DFT results

- SnSi (space group No. 186): r2SCAN+rVV10 theoretical minimum vertical gap between the valence and conduction bands 0.43 eV
- CdZn2O3 (space group No. 36): HSE06+D3 theoretical minimum vertical gap between the valence and conduction bands 1.90 eV, crystallographic density Dx 6.25 g cm⁻³, formation energy with respect to competing phases 28 meV/atom
- Ca2Ti3O8 (space group No. 166): PBE0 theoretical minimum vertical gap between the valence and conduction bands 5.11 eV, crystallographic density Dx 3.65 g cm⁻³, formation energy with respect to competing phases 45 meV/atom
- Zr3TaO3NS4 (space group No. 4): r2SCANh theoretical minimum vertical gap between the valence and conduction bands 3.35 eV, bandgap calculated with spin–orbit coupling (SOC) 2.99 eV, crystallographic density Dx 5.87 g cm⁻³, formation energy with respect to competing phases 41 meV/atom
- Rb4Mn3ZrO2F10 (space group P4/mmm): r2SCAN+rVV10 theoretical minimum vertical gap between the valence and conduction bands 3.46 eV
- LiAlSiS4 (space group No. 82): HSE06 theoretical minimum vertical gap between the valence and conduction bands 4.69 eV
- TaV3O10 (space group No. 85): HSE06 theoretical minimum vertical gap between the valence and conduction bands 2.52 eV
- BaY2S4 (space group No. 62): HSEsol theoretical minimum vertical gap between the valence and conduction bands 2.50 eV, bandgap calculated with spin–orbit coupling (SOC) 2.49 eV, crystallographic density Dx 4.22 g cm⁻³, formation energy with respect to competing phases -68 meV/atom; vs observed: density 4.03 g/cm³ (CaFe2O4 type, X-ray density)